Calculated properties

crystal  system  method  remark  +1/0 trap level above the Si<sub>0.25</sub>Ge<sub>0.75</sub> valence band edge [eV]
interstitial H near the interface of SiO2 on relaxed Si0.25Ge0.75(001)  within amorphous SiO<sub>2</sub>, 5.7 Å off interface 2, attached to 1 O in charge state q = +1, to 1 Si in charge state q = -1  HISS  one site in one model; a metastable level in HSE06; the same calculation in HSE06 missed its lab check  0.93